DFT results

hexagonal AuPSr (P-6m2), (11-20) facet, film 10.6 angstroms in thickness
functional: vdW-DF2
remark: doubtful
work function φ: 3.22 eV